Calculated properties

* microporous SiO2 (IZA code ATO) at 345 K under a pressure of 1 bar, unary Xe adsorption: VASP (PBE-D3) isosteric heat of adsorption 36.2 kJ/mol, guest diffusion barrier 0.641 RT, log10 KH (KH in mmol/g/bar) 1.35